Calculated properties

Task: estimate the rev-vdW-DF2 result for the activated complex for fluorine diffusion into the (100) face of rhodium (10.4×10¹⁴ F atoms/cm² adlayer (6 per cell), weakest-bound atom, others on the surface, between most stable sites at ≤ 2.15 Å and 2.15–4.3 Å depth) (remark: rough, as the saddle is mainly a motion of other atoms; the saddle leads to a state with a displaced host atom; the saddle leads to a state with another adatom moved).
Answer: lower of the two F vibrational frequencies perpendicular to the path (host atoms fixed) 402 cm^-1 and frequency ν of the stiffer of the two F vibrations perpendicular to the diffusion path, host held fixed 429 cm^-1

Q: What does RPBE//rev-vdW-DF2 give for SiI₃N(C(CH₃)(NCH₃))(CH₃) adsorbed on Co/Si-terminated CoSi₂(110) (remark: the same calculation in rev-vdW-DF2 missed its lab check; a lower, chelated state may have been missed; some starts fell apart, so it may be short-lived)?
A: The binding energy to the surface (negative if bound) is 1.33 eV and the formation energy with gas-phase CH₄, NH₃, SiH₄, HI and H₂ molecules as reference is 4.64 eV.

Task: estimate the HSE06-D3(BJ)//r2SCAN+rVV10 result for the etch step (*N)2(*NH)Si(SH) + HF(g) + H2O(g) → (*N)2SiF(SH) + *NH2 + H2O(g) (HF breaking the Si-N back bond (to *NH), with H2O as the proton's relay) on (0001)-oriented β-Si₃N₄ covered by NH₂ and NH species at respective areal densities of 6.0 and 6.0 per nm² (simulation cell of 1.50 nm²) (remark: not checked against measurements; other bonds change too).
Answer: rxn energy (sep. reactants → sep. products, best site found) 1.34 eV

Q: What does HSE06-D3(BJ)//r2SCAN+rVV10 give for the reaction O-H* + Ga(NMe2)3 → O-Ga(NMe2)2* + HNMe2 (first ligand exchange) on hydroxylated (110) face of rutile SnO₂ with 4.7 terminal OH and 4.7 bridging OH per nm² (A = 1.29 nm² per surface cell) (remark: not checked against measurements; charge probably enters the slab's conduction band, so it's sensitive to the k-mesh and method; its electronic state is in doubt; sensitive to the slab's thickness)?
A: The adsorption energy prior to reaction, negative for binding is -1.15 eV.

Q: What does r²SCAN give for an H atom (of a hydroxyl; nearest O at 0.981 and 2.06 Å; its O has Ga at 1.84 Å (which has 4 O), Zn at 2.08 Å (4 O)) at interstitial H (charge +1; as a hydroxyl; nearest metals Ga at 2.4 Å, Zn at 2.5 Å, Ga at 3.0 Å, Ga at 3.1 Å and Ga at 3.2 Å) in amorphous Ga-Zn oxide (Ga:Zn = 5:1) (remark: such values missed their lab check, which had only other elements; a learned potential made the glass)?
A: The ²H quadrupole coupling C_Q (eQV_zz/h) is 0.250 MHz and the EFG asymmetry parameter η is 0.05.

Q: What does B3LYP-D4/C-PCM with 12 explicit outer waters give for [Ag(C₃H₂O₄)₂]3- in aqueous media (linear, singlet, ligand bound by 2 carboxyl O; ligand, in any protonation state: malonate)?
A: The mean silver–carboxyl oxygen bond length is 2.135 Å, the total number of HBs donated to the outer solvating waters is 0.00 and the count of accepted hydrogen bonds from outer-sphere water is 13.

Task: estimate the ωB97X-D3(BJ) result for the reactant complex of the gas-phase ligand exchange Ti(CH3)Cl3 + AlH(CH3)2 → TiHCl3 + Al(CH3)3 (singlet).
Answer: interatomic distance R(Ti-C) for the bond cleaved during the reaction 2.05 Å, Mayer bond order (MBO) of the Ti–C bond cleaved during the reaction 1.18, interatomic distance R(Al-H) for the bond cleaved during the reaction 1.72 Å, Mayer bond order (MBO) of the Al–H bond cleaved during the reaction 0.38, r_Ti–H (bond formed during the reaction) 1.77 Å and bond order (Mayer) of the Ti–H bond formed on going from reactants to products 0.56

Q: What does r²SCAN give for an In atom (bonded to 5 O; 3.48 Å from the defect) at an O vacancy (charge +2; the missing O was bonded to 4 In; nearest metals In at 2.3 Å, In at 2.5 Å, In at 2.6 Å, Zn at 3.2 Å and In at 3.4 Å) in amorphous In-Ga-Zn oxide (In:Ga:Zn = 4:2:3) (remark: not checked against measurements; a learned potential made the glass; without the cell's charged background, about 0.2 eV higher per unit of positive charge; with the core hole its sign may differ)?
A: The initial-state indium 1s core-electron binding energy minus its mean value in the film without defects is 0.41 eV and the initial-state In 1s core-level binding energy shift relative to the same atom in the defect-free structure is 0.23 eV.

Q: What does r2SCAN+rVV10 give for Y/Al(111) (single adatom)?
A: The distance to the closest Al atom at the energetically most favorable site is 2.63 Å, the adatom height at the lowest-energy site, relative to the outermost atom of the clean surface is 2.02 Å and the absolute value of the Hirshfeld-projected spin moment on the adatom, most stable site is 0.00 Bohr magnetons.

Q: What does GGA-PBEsol give for Sr₅Ti₄O₁₃ in the Ruddlesden-Popper structure with 4 substitutional Ca on the Sr sublattice per 2-formula-unit cell (lowest-energy configuration found, zero stress, SG C2221, ideal RP axes a ≤ b, single-domain, 0 K, strain held fixed) (remark: the same calculation in r2SCAN+rVV10 missed its lab check; a very soft mode makes the permittivity uncertain along one axis; functionals disagree over twofold along one direction)?
A: The isotropic average of the static dielectric tensor is 467, the static relative permittivity along the a axis is 670, the static κ along the b axis is 670 and the c-axis static dielectric constant is 53.7.

Task: estimate the LAK on r2SCAN geometries result for an O atom (bonded to 4 In; 3.98 Å from the defect) at an O vacancy (charge +2; the missing O was bonded to 3 In and 1 Zn; nearest metals Zn at 2.0 Å, In at 2.4 Å, In at 2.5 Å, In at 2.6 Å and In at 3.3 Å) in amorphous indium zinc oxide with an atomic In:Zn ratio of 2:1 (remark: such values missed their lab check; a learned potential made the glass).
Answer: ¹⁷O quadrupolar coupling constant C_Q -1.70 MHz

Task: estimate the GGA-PBEsol result for tetragonal MoB (remark: not checked against measurements).
Answer: ρλ along the a axis at constant λ 9.18 ×10⁻¹⁶ Ω m², product of bulk resistivity and electron mean free path for current along c, with constant mean free path 13.6 ×10⁻¹⁶ Ω m² and (ρ₀λ)_avg, average over transport directions, constant mean free path 10.3 ×10⁻¹⁶ Ω m²